Calculations on aqueous [Sn(HSO4)(SO4)(OH)(H2O)3] (octahedral, singlet, ligand bound by 2 sulfuryl O, protonated at sulfuryl O; ligand, in any protonation state: sulfate) with ωB97M-V/SMD//B3LYP-D4 with no outer waters yield a lowest Wiberg bond order from Sn to the ligand's sulfuryl O of 0.44, a highest Wiberg bond order from Sn to the ligand's sulfuryl O of 0.51, a Wiberg bond index (WBI) between Sn and the hydroxo ligand of 0.71, a minimum Sn–water Wiberg bond order of 0.36 and a max Wiberg BO for Sn–aqua bonds of 0.40.